DFT results

According to HSE06 ΔSCF on r²SCAN geometries, a Zr_Cd center in zincblende CdTe (F-43m) (charge +2, atom: Cd with 4 Te at 2.81 to 2.98 Å, 4.7 Å from the defect) (remark: such values missed their lab check, which had only other elements) has a core-level Cd 3d binding-energy shift (relative to the perfect crystal) of 0.59 eV.